First-principles data

Q: What does DFT-HSE06 give for Rb2ZnAsH (P21/m)?
A: The volume per atom is 29.1 Å3/atom.

Task: estimate the rVV10+SOC result for manganese tin sulfide (MnSnS4) (No. 10).
Answer: density of states N(E) averaged over approximately EF ± 0.2 eV 0.176 states/eV per atom, maximum spin magnetic moment on a single atom 2.858 μ_B and maximum absolute m_orb over all atomic sites 0.002 μ_B

Task: estimate the PBEsol+DMFT result for a Na_Ir center in L12 Ir3Nb (substituted fraction x = 1/24).
Answer: maximum dynamically screened moment of a d shell in the paramagnetic state 0.044 μ_B and max. instantaneous d moment 1.697 μ_B

Task: estimate the DFT-r2SCAN result for a F_O center in strontium zinc oxide (SrZnO2) (No. 152) (substituted fraction x = 1/18).
Answer: a 5.696 Å, lattice constant c 6.597 Å, average distance from the impurity site to the 2 nearest atoms 2.213 Å and change in average atomic volume 1.559 %

Task: estimate the HSE03 result for a (0001)-oriented surface of iron arsenide (Fe3As) (No. 194) (film thickness 6.3 Å) (remark: doubtful: it includes the strain energy of another functional's geometry).
Answer: surface formation energy 1.08 J/m2

Task: estimate the DFT-r2SCAN result for an Ag_Pt center in intermetallic MgIrPtZn (No. 216) (substituted fraction x = 1/8).
Answer: density of states N(E) averaged over approximately EF ± 0.4 eV 0.266 states/eV per atom

Q: What does DFT-HSE06 give for a (10-10)-oriented surface of hafnium silicide (Hf2Si) (No. 189) (film thickness 12.5 Å)?
A: The density of states N(E) averaged over approximately EF ± 0.2 eV is 0.476 states/eV per atom.

Task: estimate the DFT-r2SCAN result for a neutral H_i center in lanthanum tungsten oxide (La2WO6) (No. 14) (36 atoms/cell).
Answer: net magnetic moment of the simulation cell (spin only) 1 μ_B and maximum spin magnetic moment on a single atom 0.397 μ_B

Q: What does WC give for ZnTaNbN4 (Imma)?
A: The formation enthalpy is -0.83 eV atom⁻¹.

Q: What does DFT-PBEsol give for a (100)-oriented surface of intermetallic Zr2Co2Sn (No. 127) (film thickness 7.1 Å)?
A: The surface formation energy is 1.98 J/m2.

Q: What does r²SCAN+rVV10 give for intermetallic Pd8Sn3 (No. 12)?
A: The density of states N(E) averaged over approximately EF ± 0.4 eV is 0.389 states/eV per atom.

Task: estimate the DFT-r2SCAN result for a Cs_Ba center in barium oxide (Ba4O3) (No. 215) (substituted fraction x = 1/16).
Answer: a 6.079 Å, average distance from the impurity site to the 3 nearest atoms 2.987 Å and change in average atomic volume 0.877 %